DFT results

O$_{4}$SnTi [Cmm2] was studied in r2SCAN, where its formation energy equals -2.57 eV/atom.

Within r2SCAN, full-Heusler AlFe$_{2}$Ta [Fm-3m] is found to have a formation energy of -0.29 eV/atom.

Within HSE06, Mg$_{2}$Mn$_{3}$O$_{8}$ [R-3m] is found to have a formation energy of -2.06 eV/atom.

dicalcium plumbide [Pnma] was studied in HSE06, where its formation energy equals -0.65 eV/atom. In experiments on it, the formation enthalpy is -215.48 kJ/mol (298 K).